Calculated properties

* Rb$_{3}$YF$_{6}$ (I4/mmm): HSE06 theoretical bandgap energy 7.00 eV
* V$_{4}$Co$_{5}$Sb$_{5}$ (I$\bar{4}$): HSE06 theoretical bandgap energy 1.34 eV
* Ca$_{3}$IrCu$_{2}$ (Pnma): r²SCAN theoretical bandgap energy 0.00 eV
* RbBi$_{2}$(SeO$_{3}$)F$_{5}$ (P2$_{1}$/c): HSE06 theoretical bandgap energy 4.80 eV
* TlPb$_{2}$NpCl$_{8}$ (P2/m): r²SCAN+U theoretical bandgap energy 2.48 eV
* Sr2ZnWO6 (I4/m): HSE06 theoretical bandgap energy 4.60 eV
* C$_{2}$H$_{8}$N$_{4}$O$_{4}$Se (P$\bar{1}$): HSE06 theoretical bandgap energy 5.78 eV
* SrPd$_{4}$As$_{6}$ (C2/c): HSE06 theoretical bandgap energy 0.06 eV
* MnIr7 (Fm-3m): HSE06 theoretical bandgap energy 0.00 eV
* C13H8BrN3O (P-1): HSE06 theoretical bandgap energy 3.38 eV
* LiCaAl$_{3}$N$_{4}$ (I4$_{1}$/a): HSE06 theoretical bandgap energy 4.26 eV
* Pd$_{2}$PtAg$_{2}$ (R$\bar{3}$m): r²SCAN theoretical bandgap energy 0.00 eV
* Cr$_{2}$P (P$\bar{6}$2m): HSE06 theoretical bandgap energy 0.00 eV
* Cs$_{3}$PaU$_{2}$As$_{6}$ (C2/m): HSE06 theoretical bandgap energy 1.08 eV
* Sc2Ru3Si4 (C2/c): HSE06 theoretical bandgap energy 0.00 eV
* Ag2SnSbS4 (Pmn21, orthorhombic): HSE06 theoretical bandgap energy 0.00 eV
* RbLa2Cl8 (Cmmm): r²SCAN+rVV10 theoretical bandgap energy 0.00 eV
* C$_{10}$H$_{10}$CrO$_{5}$S (P$\bar{1}$): HSE06 theoretical bandgap energy 3.25 eV
* CaNbO$_{3}$ (R3c): r²SCAN theoretical bandgap energy 0.00 eV
* Ba4Pd5As5 (Cmcm): r²SCAN theoretical bandgap energy 0.00 eV
* PbCd$_{2}$Br$_{6}$ (C2/m): r²SCAN+rVV10 theoretical bandgap energy 3.09 eV
* PbCr$_{4}$S$_{8}$ (C2/m): r²SCAN theoretical bandgap energy 0.00 eV
* Ba$_{2}$Co(PO$_{4}$)$_{2}$ (P2$_{1}$/c): HSE06 theoretical bandgap energy 4.89 eV
* LiHfNiGa (F$\bar{4}$3m): HSE06 theoretical bandgap energy 1.09 eV
* Rb$_{4}$PbU$_{3}$O$_{12}$ (Im$\bar{3}$m): HSE06 theoretical bandgap energy 3.48 eV
* Ca$_{3}$V$_{2}$O$_{8}$ (R$\bar{3}$m): GW (G₀W₀@r²SCAN) theoretical bandgap energy 5.84 eV [experimental value: Ca3V2O8 (R3c): optical gap 3.5 eV (fundamental absorption boundary, optical absorption)]
* Y(OH)Se (P2$_{1}$/m): HSE06 theoretical bandgap energy 3.07 eV
* Sr$_{2}$YBiO$_{6}$ (C2/m): HSE06 theoretical bandgap energy 3.72 eV
* PdSbO4 (Pnc2): HSE06 theoretical bandgap energy 1.03 eV
* Pb3P4O13 (P-1): HSE06 theoretical bandgap energy 5.46 eV
* TlCuPuSeS2 (P21/m): HSE06 theoretical bandgap energy 0.00 eV
* C$_{15}$H$_{13}$IN$_{2}$OS (P$\bar{1}$): r²SCAN+rVV10 theoretical bandgap energy 2.37 eV